Calculated properties

At the DD-PBE0 on HSE06 geometries level, As on N's site next to Ca on Ga's site in wurtzite GaN (P63mc) (charge +2, spin 1/2, about C1 symmetry, nucleus: Ga with 3 N at 1.88 to 1.89 Å, 2.79 Å from the atom with the most spin) shows a ⁶⁹Ga quadrupolar coupling constant C<sub>Q</sub> of 89.2 MHz and a spin-up minus spin-down electron count in the atom's Voronoi cell of 0.025 electrons.